formula; symmetry; method; excess of the least direct gap over the band gap by DD-r2SCANH [eV]
LiAlF4; P21/c; DD-r²SCANH; 0.00
ilmenite-type MgGeO3; R-3; DD-r²SCANH with spin-orbit coupling; 0.12
Li2CaGeO4; I-42m; DD-r²SCANH with spin-orbit coupling; 0.02
wurtzite MgTe; P63mc; DD-r²SCANH with spin-orbit coupling; 0.00
tetragonal CsAgCl2; I-4m2, tetragonal; DD-r²SCANH with spin-orbit coupling; 0.00
monoclinic CsLiCd3O4; Cm, monoclinic; DD-r²SCANH with spin-orbit coupling; 0.01
orthorhombic Cs2CuAuO2; Imm2, orthorhombic; DD-r²SCANH with spin-orbit coupling; 0.00
tetragonal SrMgSbF; P4/nmm, tetragonal; DD-r²SCANH with spin-orbit coupling; 0.00
trigonal Cu3ScS3; P-31m, trigonal; DD-r²SCANH with spin-orbit coupling; 0.13
rhombohedral NaInS2; R-3m, rhombohedral; DD-r²SCANH with spin-orbit coupling; 0.23
β-MgSO4; -; DD-r²SCANH; 0.06
cubic double perovskite Ba2ScTaO6; -; DD-r²SCANH with spin-orbit coupling; 0.00
SrLuCuSe3; Cmcm; DD-r²SCANH with spin-orbit coupling; 0.26
monoclinic PbCu2O2; C2/c, monoclinic; DD-r²SCANH with spin-orbit coupling; 0.13
monoclinic SrP2O6; Pc, monoclinic; DD-r²SCANH with spin-orbit coupling; 0.00
tetragonal Li2B4O7; I4_1cd, tetragonal; DD-r²SCANH; 0.07
monoclinic NaScSe2; P2_1/m, monoclinic; DD-r²SCANH with spin-orbit coupling; 0.06
NaAuF2; R-3m; DD-r²SCANH with spin-orbit coupling; 1.14
orthorhombic Mg2C3; Pnnm, orthorhombic; DD-r²SCANH; 1.07
Ca2BrCl3; P42nm; DD-r²SCANH with spin-orbit coupling; 0.03
rhombohedral Cu3SbS3; R-3, rhombohedral; DD-r²SCANH with spin-orbit coupling; 0.57
half-Heusler LiZnN; -; DD-r²SCANH with spin-orbit coupling; 0.00
cubic K2B6H6; Fm-3m, cubic; DD-r²SCANH; 0.00
rhombohedral BePO3F; R3, rhombohedral; DD-r²SCANH; 0.23
monoclinic NbSe2Br2; C2/m, monoclinic; DD-r²SCANH with spin-orbit coupling; 0.06
NaSi; C2/c; DD-r²SCANH; 0.12
tetragonal KTaF6; P4_2/mcm, tetragonal; DD-r²SCANH with spin-orbit coupling; 0.02
CsRbPa2Se6; Fm-3m; DD-r²SCANH with spin-orbit coupling; 0.00
PbSO4; I-42m; DD-r²SCANH with spin-orbit coupling; 0.00
orthorhombic Cu2ZnSiS4; -; DD-r²SCANH with spin-orbit coupling; 0.00
monoclinic CaAlF5; P2_1/c, monoclinic; DD-r²SCANH; 0.00
berlinite (AlPO4); P3121; DD-r²SCANH; 0.09